Calculated properties

## low-density a-InGaZnO<sub>4</sub> (ρ = 4.75 g/cm³), Zn atom (bonded to 3 O; 3.20 Å from the defect) at interstitial H (charge +1; as a hydroxyl; nearest metals Ga at 2.4 Å, Zn at 2.5 Å, Zn at 2.7 Å, Zn at 2.7 Å and Zn at 3.2 Å)
r²SCAN results
remark: not checked against measurements; a learned potential made the glass; without the cell's charged background, about 0.2 eV higher per unit of positive charge; with the core hole its sign may differ
Zn 1s BE shift (initial state only) vs. mean Zn BE of the defect-free film: 0.32 eV
Zn 1s BE shift (initial state only, same atom, defective minus pristine): 0.08 eV

## amorphous SiO2 with 4.1 Si-CH3 per nm², etch step (*O)2Si(CH3)2 + HCl(g) → (*O)SiCl(CH3)2 + *OH (HCl breaking the Si-O back bond), at the Si that starts bonded to O at 1.64, O at 1.65, C at 1.84 and C at 1.85 Å, whose 1.65 Å bond breaks, 1.45 nm² cell
r2SCAN+rVV10 results
remark: one patch of a glass that a learned potential made; one site of one small amorphous model; so low a frequency is only rough
transition-state imaginary frequency ν‡ (lower limit): 83 1/cm